Q: What does LDA give for Pt₅PbGe in #123?
A: The formation enthalpy is -0.23 eV atom⁻¹.

Q: What does optB88-vdW give for Sr₃Pd₃Ga₂Sn in #46?
A: The density of states within about 0.4 eV of the Fermi energy is 0.506 states/eV per atom.

Q: What does HSE06 give for CoPtCuAl₃ in #25 (remark: doubtful: it includes the strain energy of another functional's geometry)?
A: The formation enthalpy is -0.34 eV atom⁻¹.

Q: What does HSE06 give for RbK₂Cu₃P₂ in #166 (uniaxial ε_[11-20] = +2.25%, ε⊥ = 0) (remark: doubtful)?
A: The conduction-band effective mass is 0.43 m_e.

Task: estimate the PET-OMat-S (machine-learned potential) result for silver tantalate in #221 (in the unit cell of KTaO₃).
Answer: longitudinal acoustic velocity (polycrystalline average) 5.837 km s⁻¹, shear sound speed (polycrystalline) 3.040 km s⁻¹ and θD from elastic constants 430.1 K

Task: estimate the PBEsol result for IrCu6 in Fmmm.
Answer: density of states within about 0.2 eV of the Fermi energy 0.453 states/eV per atom

Q: What does LDA (VWN) give for HfPd₂In in #123 (uniaxially strained by -1.5% along [100])?
A: The calculated E_gap is 0.00 eV.
Measurements on unstrained HfPd2In (Heusler, Fm-3m) find a band gap of 0 eV (a metal, no gap).

Task: estimate the HSE06 result for AgAlGeO₄ in #82 ((001) plane strained biaxially by +1.2%).
Answer: calculated direct gap Eg,dir 2.545 eV

Task: estimate the MACE-MPA-0 (machine-learned potential) result for Cu₄Ag₃Sn₃ in #156.
Answer: cell volume per atom 19.4 A^3/atom

Q: What does HSE06+D3(BJ) give for NiNb₂S₄Se₂ in #12 (+1.2% [001]/[010] shear strain)?
A: The density of states within about 0.2 eV of the Fermi energy is 0.140 states/eV per atom.

Task: estimate the r2SCAN result for V₃BC₃ in #44.
Answer: cell volume per atom 8.0 A^3/atom

Q: What does r2SCAN+rVV10 give for InB₄P₃As₂ in #160?
A: The optical reflectance for 589 nm light is 30.20 %, the RI at 589 nm is 2.615, the k at 589 nm is 1.385, the RI at 193 nm is 2.675 and the k at 193 nm is 2.794.

Task: estimate the r2SCAN+D3(BJ) result for TeAsBr in #12.
Answer: calculated E_gap 0.46 eV

Task: estimate the PET-MAD-S 1.6 (machine-learned potential) result for Zr₃TiC₂In₂ in #156.
Answer: elastic stiffness constant C44 67.77 GPa, Voigt-Reuss-Hill Poisson ratio ν_VRH 0.202, longitudinal acoustic velocity (polycrystalline average) 5.491 km s⁻¹, shear sound speed (polycrystalline) 3.356 km s⁻¹ and θD from elastic constants 424.1 K

Q: What does r2SCAN-L give for PuAl₃ in #221 (remark: not the ground state; doubtful)?
A: The net magnetization is 1.34 μ_B/atom.

Task: estimate the PBEsol result for Hf₂Co₂Cu in #127.
Answer: calculated E_gap 0.00 eV